[r2SCAN molecular dynamics] InGaAs2, Ga PKA, CuAu-ordered zinc-blende lattice, recoiling atom coordinated by 4 As, 144-atom supercell at 0 K, launched along [-0.61 -1 0.69] (12° from the nearest bonded neighbour), 0.5 Å impact parameter on the As atom 2.4 Å ahead: peak kinetic energy of any non-PKA atom (17.2 eV recoil) = 12.0 eV
[RPBE ΔSCF on r2SCAN+rVV10 geometries] (111) face of TiN with a full O adlayer, one-third H-capped, occupying the positions of the missing next N layer, Ta atom (bonded to H and 5 Cl) of intact adsorbed TaCl5, adsorption density 1.08 nm⁻² (remark: not checked against measurements; an idealized termination; a bond of the surface opens; less sure for a transition metal in a compound): XPS chemical shift of Ta 4f7/2 vs. Ta bonded to 5 Cl in TaCl5(g) (adsorbate-free surface work function added) = -4.94 eV
[ωB97M-V//ωB97X-D3(BJ)] gas-phase reaction of MoI4 with HN(CH3)2 to form Mo(N(CH3)2)I3 by proton transfer and HI elimination (remark: this method missed its lab check on transition metals' reaction enthalpies): enthalpy of reaction at 298 K = 7.4 kJ mol⁻¹, molar Gibbs energy change on reaction at 100 °C and a pressure of 1 bar = 7.5 kJ mol⁻¹, molar Gibbs energy change on reaction at 200 °C and a pressure of 1 bar = 7.3 kJ mol⁻¹, molar Gibbs energy change on reaction at 300 °C and a pressure of 1 bar = 7.0 kJ mol⁻¹, molar Gibbs energy change on reaction at 400 °C and a pressure of 1 bar = 6.5 kJ mol⁻¹
[DFT (PBEsol)] Y-doped rutile TiO2 with 2 Y replacing Ti and 1 O vacancy per 8 formula units, most stable configuration found, (101)-oriented film pseudomorphic on RuO2, P1 symmetry (remark: not checked against measurements; the rutile cell is partly reconstructed; the film keeps a shear from its dopants' order): in-plane strain εa imposed through the basal lattice constant (tensile > 0) = -5.93 %, c-parameter misfit strain imposed on the film plane (+ tensile, − compressive) = -0.85 %
[binary-encounter-Bethe (BEB) theory on G0W0 levels//ωB97X-D3(BJ)] gaseous SiMe2(vinyl), name: dimethyl(vinyl)silicon (remark: not checked against measurements): total electron-impact ionization cross section Q_ion(8 eV) = 0.127 Å², total electron-impact ionization cross section Q_ion(10 eV) = 0.503 Å², total electron-impact ionization cross section Q_ion(12 eV) = 1.22 Å², total electron-impact ionization cross section Q_ion(15 eV) = 2.90 Å², total electron-impact ionization cross section Q_ion(20 eV) = 6.58 Å², total electron-impact ionization cross section Q_ion(30 eV) = 11.6 Å²
[HSE06 (partly with r2SCAN force constants) + T-matrix and Boltzmann transport] cubic BAs (space group No. 216), Y_B defect, charge state +2, off-center Y, free-carrier scattering neglected, defect concentration 1×10²⁰ cm⁻³ (remark: the same calculation in r2SCAN missed its lab check on dopants that give free carriers; rough, as its electronic state depends on the k-points; the force constants are rough): 300 K lattice thermal conductivity with phonon MFPs boundary-limited to 20 nm = 15.2 W/m·K, 300 K lattice thermal conductivity with phonon MFPs boundary-limited to 100 nm = 30.4 W/m·K, 300 K lattice thermal conductivity with phonon MFPs boundary-limited to 1000 nm = 44.7 W/m·K
[HSE06 on r2SCAN geometries] amorphous mixed oxide of indium, gallium and zinc in the atomic proportions 3:1:1, In atom (bonded to 6 O; 3.93 Å from the defect) at an O vacancy holding one H (charge -1; as H on metal; the missing O was bonded to 2 In and 2 Zn; nearest metals Zn at 1.9 Å, In at 2.2 Å, In at 2.3 Å, Zn at 2.3 Å and Zn at 3.0 Å) (remark: such values missed their lab check, which had only other elements; a learned potential made the glass; it may ionize in a larger cell; metals trap two of the electrons, and in HSE06 such forms are almost never as stable as charge +1; the sign means little, as η is near 1): ¹¹⁵In quadrupole coupling C_Q (eQV_zz/h) = 148 MHz
[DFT (r2SCAN)] GaN, Mg_Ga defect, charge -1, C3v symmetry, atom: the defect's Mg, with 4 N as neighbours: highest local vibrational mode (LVM) frequency with only this atom allowed to move = 404 1/cm, Einstein-oscillator wavenumber ν̃_E for one atom vibrating along its second-stiffest axis in an otherwise rigid lattice = 403 1/cm, Einstein wavenumber along the softest principal axis (all other atoms fixed) = 386 1/cm
[G0W0@ωB97X-D3(BJ)//ωB97X-D3(BJ)] gaseous W(CO)5(thf), name: pentacarbonyl(tetrahydrofuran)tungsten (remark: not checked against measurements): binding energy of occupied level 25 counted down from the HOMO, degenerate levels counted once = 26.0 eV, binding energy of occupied level 26 counted down from the HOMO, degenerate levels counted once = 33.0 eV, binding energy of occupied level 27 counted down from the HOMO, degenerate levels counted once = 34.0 eV
[r2SCAN-D4/SMD//B3LYP-D4] Si–Si bond scission by HF2⁻ in water for the silicon model cluster SiF3–SiH2SiH3, with 3 extra explicit water molecules and 1 M etchant, via an associative route (remark: this method missed its lab check; no saddle was found, so a constrained structure stands in for it): Gibbs energy of activation Δ‡G for TS1 measured from the isolated reactants (formation of the Si-F bond, 25 °C) = 24.9 kJ mol⁻¹
[harmonic transition-state theory on rev-vdW-DF2] elementary step AlCl3* → AlCl2* + Cl* on NiAl(110) (Al/Ni termination, CO precoverage 8.5 nm⁻²), supercell area of 0.94 nm² (remark: this method missed its lab check on clean surfaces' barriers; the barrier may be too high, as the path starts above the reactants' lowest state; the saddle has no imaginary mode on a rigid slab; any barrier to entering the layer is left out; may be too fast, as any rise to the separated fragments isn't counted): common logarithm of the reaction probability per surface collision from the gas phase at 300 °C, layer blocking not included = -4.0
[r2SCAN+rVV10] bare hexagonal La2O3(0001), band of the symmetric C-H stretch of CH3 bonded to Si (3 modes per cell) at the reacting site after the step SiMe3(NMe2) → SiMe3* + NMe2*, 1.2 nm² cell (remark: not checked against measurements; the product may have lower forms): infrared band strength per cell for out-of-plane polarisation = 3.2 km/mol
[PBEsol on r2SCAN geometries] Mo2C (space group Pbcn), Si migration by the vacancy mechanism, on Mo's site, paired with a vacancy of Mo, axes a < c < b (remark: not checked against measurements): binding energy of the solute–vacancy pair (positive values mean binding) = 0.58 eV
[r2SCAN with HSE06 band edges] ZrO2 (space group P42/nmc), Be on Zr's site, in the growth that favours it most, with chemical potentials relative to the elements of -4.85 eV for Be and -8.96 eV for Zr (remark: not checked against measurements): formation energy at the VBM for charge state +2 = 0.94 eV, formation energy at the VBM for charge state 0 = 4.28 eV
[r2SCAN+rVV10] β-phase ZrF4(-111), ligand transfer F* + AlCl(CH3)2 → Cl* + AlF(CH3)2, which hands Cl to a top Zr atom (originally bonded to 6 F), 1.80 nm² supercell (remark: this method missed its lab check on barriers; a barrierless path may exist; a higher saddle may lie on the way; a lower path may exist): energy barrier from the adsorbed state = 0.70 eV, transition-state energy relative to the separated reactants = -0.63 eV, Ea,rev (from the adsorbed products) = 0.85 eV, overall activation barrier including product desorption (maximum energy increase from any state to a subsequent one) = 1.54 eV
[HSE06 on r2SCAN geometries] a-InGaZnO4 (low density, 4.75 g/cc), O atom (bonded to 1 In, 1 Ga and 1 Zn; 3.14 Å from the defect) at an O vacancy holding one H (charge +1; as H on metal; the missing O was bonded to 2 In and 1 Ga; nearest metals Ga at 1.7 Å, In at 2.2 Å, In at 2.3 Å, Ga at 3.0 Å and Zn at 3.1 Å) (remark: such values missed their lab check; a learned potential made the glass): C_Q(¹⁷O) = -3.93 MHz
[BEEF-vdW on rev-vdW-DF2 geometries] bare rutile TiO2(110), ordered monolayer of the carboxylic acid C12H22O2 (R-COOH → RCOO* + H*, R = undec-10-enyl, H* on a surface anion) (remark: this kind of calculation missed its lab check; sensitive to the slab's thickness; at one density or more, not every molecule is bonded to the surface; at one density or more, protons moved, so the layer isn't quite the equation's product): surface coverage that minimizes the energy per molecule (out of 2.61, 3.49 and 5.23) = 2.61 molecules/nm²
[HSE06 on r2SCAN geometries] amorphous mixed oxide of indium, gallium and zinc in the atomic proportions 1:4:1, O atom (bonded to 3 Ga and 1 Zn at 1.90 to 2.10 Å), quenched structure 8, no defects (remark: such values missed their lab check; a learned potential made the glass; the sign means little, as η is near 1): C_Q(¹⁷O) = -3.24 MHz
[binary-encounter-Bethe (BEB) theory on G0W0 levels//ωB97X-D3(BJ)] gaseous CH3CHFCH3, name: 2-fluoropropane (remark: not checked against measurements): total electron-impact ionization cross section Q_ion(200 eV) = 7.70 Å², total electron-impact ionization cross section Q_ion(500 eV) = 4.67 Å², total electron-impact ionization cross section Q_ion(1000 eV) = 2.87 Å²
[DD-PBE0 on HSE06 geometries] 4H-SiC, pair made of the C self-interstitial and vanadium at the Si position, 4H polytype, charge 0, spin 1/2, on the quasi-cubic site of Si, about Cs symmetry, nucleus: C with 3 Si at 1.85 to 1.86 Å and 1 V at 1.97 Å, 1.97 Å from the atom with the most spin, mean of 2 alike: isotropic HFCC for ¹³C = -10.4 MHz, ¹³C anisotropic hyperfine parameter b (A∥ = a + 2b) = 1.99 MHz, net unpaired spin inside the atomic Voronoi polyhedron = 0.003 electrons
[r2SCAN+rVV10] initially bare Ru(10-10), after adsorbing 13.1 Br per nm², 0.92 nm² cell (remark: a rebuilt layer, which a real surface needn't reach; r2SCAN+rVV10's magnetism here may be an artefact): mean Bader charge before modification of surface Ru bonded to 1 Br of the added atoms = -0.03 e, ⟨q_Bader⟩ after modification, surface Ru coordinated by 1 added Br = 0.12 e, mean Ru–Ru back-bond length before modification, for back bonds that stay intact, surface Ru bonded to 1 of the added Br = 2.644 Å, final mean length of surviving Ru–Ru back bonds at surface Ru coordinated by 1 added Br = 2.645 Å
[hybrid DFT (HSE06)] As dangling bond (backed by two Ga and one As) with added NH2 near the interface of Al2O3 on As-terminated GaAs(001), within GaAs at 1.2 Å from interface 2, formed by Al2O3 and the lower GaAs(001) surface terminated by arsenic (remark: one site in one model; the passivant also bonds to other atoms): net spin moment of the cell at charge -1 = 1 Bohr magnetons, Hirshfeld spin moment of the As atom carrying the most spin, charge state -1 = 0.32 Bohr magnetons
[PBEsol ΔSCF on r2SCAN geometries] ZnO, Si_Zn-Ag_Zn complex, charge +1, atom: Ag with 4 O at 2.21 to 2.44 Å, part of the defect (remark: such values missed their lab check, which had only other elements): Ag 3d BE shift referenced to the silver-on-zinc defect with charge -1 = 0.96 eV
[r2SCAN+rVV10] β-Si3N4(0001) with 6.0 NH2 and 6.0 NH per nm², reaction B-N-H* + Ti(NMe2)4 → B-N-Ti(NMe2)3* + HNMe2 (next cycle's ligand exchange; following N-H* + BCl3 → N-BCl2* + HCl and then N-BCl2* + NH3 → N-BCl(NH2)* + HCl and then N-BCl(NH2)* + NH3 → N-B(NH2)2* + HCl; the grafted B is bonded to one NH of the surface), 1.50 nm² cell (remark: not checked against measurements): energy change on reactant adsorption (adsorbed minus separated) = -0.77 eV, overall reaction energy ΔE (isolated reactants → isolated products) = -0.51 eV, relative energy of the adsorbed product state before desorption (separated reactants = 0) = -0.97 eV, energy change on desorption of the product molecule (adsorbed → gas) = 0.47 eV
[rev-vdW-DF2] dissociation of adsorbed H2O into adsorbed OH and H on Mo(321) with 2.4 preadsorbed Cp ligands per nm², supercell area of 1.67 nm² (remark: the layer has a lower arrangement that the search missed): r(O···H) of the scissile bond in the transition structure = 1.34 Å, magnitude of the imaginary vibrational wavenumber at the saddle point, slab kept rigid = 1258 1/cm, net charge on the adsorbate at the saddle point (Bader partitioning) = -0.51 e, zero-point vibrational energy correction to the forward reaction barrier = -0.19 eV
[hybrid DFT (HSE06)] HfZrO4 (space group No. 7), Ta_Hf-Ga_Hf complex, polar orthorhombic phase, Hf and Zr in alternate (001) planes, charge -1, spin 1/2, about C1 symmetry, nucleus: Zr with 7 O at 2.08 to 2.29 Å, 3.39 Å from the atom with the most spin (remark: hardly checked against measurements for such a metal; the isotropic part is numerically unsure by about 3 MHz; the isotropic part lacks core polarization): ⁹¹Zr hyperfine interaction tensor eigenvalue closest to zero = -5.90 MHz, ⁹¹Zr principal hyperfine coupling constant of intermediate magnitude = -7.50 MHz, zirconium-91 principal hyperfine coupling (largest in magnitude) = -8.06 MHz
[rev-vdW-DF2 with HSE06 band edges] rhombohedral LaAlO3, P_La defect, atoms exchanged with reservoirs of the pure elements (remark: not checked against measurements): defect formation energy E^f for a mid-gap Fermi level = 7.46 eV, stable charge state q at midgap EF = 0.00 e
[rev-vdW-DF2] the transition state for diffusion of F into the Si-terminated NiSi2(111) surface, the most weakly bound atom of an adsorbed layer of 5.9 F atoms/nm² (3 per cell), with the others left on the surface, between its most stable site up to 2.58 Å deep and that 2.58 to 5.16 Å deep (remark: a whole plane shifted sideways, so it may depend on the slab's size): smaller of the two fluorine normal-mode frequencies transverse to the reaction path with the host immobilized = 288 1/cm, frequency ν of the stiffer of the two F vibrations perpendicular to the diffusion path, host held fixed = 423 1/cm
[optB88-vdW//rev-vdW-DF2] CH2CHC adsorbed on Al/Cu-terminated θ-CuAl2 (101) slab (remark: the same calculation in rev-vdW-DF2 missed its lab check): formation energy ΔEf with respect to gaseous CH4 and H2 = 3.65 eV
[HSE06 at r2SCAN's lattice] InP, H_i-H_i complex, q = 0, D2d: H–H bond length at the defect (64-site supercell, single k-point) = 0.752 Å
[binary-encounter-Bethe (BEB) theory on G0W0 levels//ωB97X-D3(BJ)] gaseous BaS, name: barium monosulfide (remark: not checked against measurements; too low, as an outer core shell is left out): total electron-impact ionization cross section Q_ion(8 eV) = 4.32 Å², total electron-impact ionization cross section Q_ion(10 eV) = 7.80 Å², total electron-impact ionization cross section Q_ion(12 eV) = 10.4 Å², total electron-impact ionization cross section Q_ion(15 eV) = 13.0 Å², total electron-impact ionization cross section Q_ion(20 eV) = 15.6 Å², total electron-impact ionization cross section Q_ion(30 eV) = 17.3 Å²
[optB86b-vdW] a bilayer of GaSe-type Ga2SSe (Se-Ga-Ga-S from the bottom) on HfS2 sliding from AbC AbbA to AbC BccB stacking, sites lettered from the bottom, anions in capitals, strained to a common lattice (remark: not checked against measurements): lattice const. = 3.648 Å, change in electrostatic potential difference across the slab (vacuum above minus vacuum below) = -21.0 mV, switchable 2D polarization (half the absolute change in out-of-plane dipole moment per unit area) = 0.093 pC/m